Task: estimate the LAK on r2SCAN geometries result for a Zn atom (bonded to 4 O at 1.93 to 2.03 Å) in amorphous InGaZnO4 quenched at 3 K/ps (defect-free, quenched sample 2) (remark: such values missed their lab check; a learned potential made the glass).
Answer: ⁶⁷Zn quadrupole coupling C_Q (eQV_zz/h) 14.5 MHz